DFT results

With RPBE//r2SCAN+rVV10, we obtain for the removal of one surface atom as Rh(g) on pristine Rh(100) surface (periodic surface cell, 1.15 nm² in area) (remark: not checked against measurements; an upper bound) a ΔE_removal at the most favorable site found, with any ligands drawn from the surface of 5.55 eV.
With rev-vdW-DF2//r2SCAN+rVV10, we obtain for the removal of one surface atom as H2O(g) on H/a-InGaZnO₄ (6.9 atoms nm⁻² adsorbed on the clean surface) (periodic surface cell, 1.16 nm² in area) (remark: not checked against measurements; a rebuilt layer, which a real surface needn't reach; an upper bound; one patch of a glass that a learned potential made) a ΔE_removal at the most favorable site found, with any ligands drawn from the surface of 0.84 eV.
With HSE06//r2SCAN+rVV10, we obtain for the removal of one surface atom as CO(g) on diamond (100) surface, initially bare with (2×1) symmetric dimers, with 15.8 × 10¹⁴ O atoms/cm² adsorbed (periodic surface cell, 1.01 nm² in area) (remark: not checked against measurements; a rebuilt layer, which a real surface needn't reach; an upper bound; r2SCAN+rVV10's magnetism here may be an artefact) a ΔE_removal at the most favorable site found, with any ligands drawn from the surface of 2.88 eV.
With r2SCAN+rVV10, we obtain for the removal of one surface atom as Cu(g) on initially bare Cu(100), after adsorbing 1.0 Br per nm² (1.01 nm² cell) (remark: not checked against measurements; an upper bound) a ΔE_removal at the most favorable site found, with any ligands drawn from the surface of 4.59 eV.
Calculations on the removal of one surface atom as GeF(g) on initially clean Ge(100)-p(2×2) with buckled dimers after adsorption of 3.1 F atoms per nm² (periodic surface cell, 1.28 nm² in area) with r2SCAN+rVV10 (remark: not checked against measurements; an upper bound) yield a ΔE_removal at the most favorable site found, with any ligands drawn from the surface of 4.18 eV.
With rev-vdW-DF2//r2SCAN+rVV10, we obtain for the removal of one surface atom as SiBr(g) on Si₀.₅Ge₀.₅(100)-2×1 with one H per dimer atom, post-replacement of 4.9 H/nm² with Br (periodic surface cell, 1.23 nm² in area) (remark: not checked against measurements; an upper bound; one random arrangement of the alloy) a ΔE_removal at the most favorable site found, with any ligands drawn from the surface of 5.05 eV.
Calculations on the removal of one surface atom as Ru(g) on RuAl(110) slab, initially bare, with Br surface coverage of 8.0 atoms per square nanometre (periodic surface cell, 1.00 nm² in area) with RPBE//r2SCAN+rVV10 (remark: not checked against measurements; an upper bound; r2SCAN+rVV10's magnetism here may be an artefact) yield a ΔE_removal at the most favorable site found, with any ligands drawn from the surface of 6.05 eV.
Calculations on the removal of one surface atom as Ru(g) on initially unpassivated ruthenium (0001) surface with nitrogen adsorbed to an areal density of 4.0 atoms/nm² (periodic surface cell, 0.76 nm² in area) with rev-vdW-DF2//r2SCAN+rVV10 (remark: not checked against measurements; an upper bound) yield a ΔE_removal at the most favorable site found, with any ligands drawn from the surface of 9.31 eV.
Calculations on the removal of one surface atom as NiCl2(g) on initially unpassivated nickel (111) surface with chlorine adsorbed to an areal density of 4.8 atoms/nm² (periodic surface cell, 0.62 nm² in area) with r2SCAN+rVV10 (remark: not checked against measurements; an upper bound; its electronic state is in doubt) yield a ΔE_removal at the most favorable site found, with any ligands drawn from the surface of 5.44 eV.
Calculations on the removal of one surface atom as Co(g) on bare CoSi2(111), ending in a Si-Co-Si trilayer (1.10 nm² cell) with RPBE//r2SCAN+rVV10 (remark: not checked against measurements; an upper bound) yield a ΔE_removal at the most favorable site found, with any ligands drawn from the surface of 5.77 eV.
With r2SCAN+rVV10, we obtain for the removal of one surface atom as Ir(g) on initially unpassivated iridium (111) surface with nitrogen adsorbed to an areal density of 11.8 atoms/nm² (periodic surface cell, 0.76 nm² in area) (remark: not checked against measurements; an upper bound) a ΔE_removal at the most favorable site found, with any ligands drawn from the surface of 8.58 eV.
With rev-vdW-DF2//r2SCAN+rVV10, we obtain for the removal of one surface atom as TiBr4(g) on HBr/TiO₂(110) (rutile, 7.8 molecules nm⁻² adsorbed on the clean surface) (periodic surface cell, 1.15 nm² in area) (remark: not checked against measurements; an upper bound; sensitive to the slab's thickness) a ΔE_removal at the most favorable site found, with any ligands drawn from the surface of 1.73 eV.